DFT results

Task: estimate the r2SCAN result for a Ga$_{2}$InP$_{2}$As(010) slab (Imm2) (6.0 Å film).
Answer: electron affinity 5.0 eV